Calculated properties

Within r2SCAN+rVV10, the reaction [C6H4N3]* + HfCp(NMe2)3 → NMe2* + [C6H4N3]Hf(C5H5)(NMe2)2* (HfCp(NMe2)3 = (cyclopentadienyl)tris(dimethylamido)hafnium) at a full inhibitor layer of benzotriazole (bound by benzotriazole + OH* → C6H4N3* + H2O; 4.2 per nm²) on amorphous HfO₂ film surface with an areal OH density of 6.7/nm² (1.19 nm² cell) (remark: not checked against measurements; a product has no bond to the surface, and might desorb; one patch of a glass that a learned potential made) is found to have a final-state energy with products adsorbed, relative to reactants at infinite separation of -0.65 eV.